DFT results

According to PET-OMat-S (machine-learned potential), La3Al (Pm-3m) (on the lattice of La3In) has a wavenumber of the lowest-lying optical phonon at the Brillouin zone centre (negative if imaginary) of 33.17 cm^-1.

According to PET-OMat-S (machine-learned potential), ZrTi₃Si₃Ge (Pm) (biaxial ε_∥ = -0.75%, (001) plane) has a cell volume per atom of 16 A^3/atom.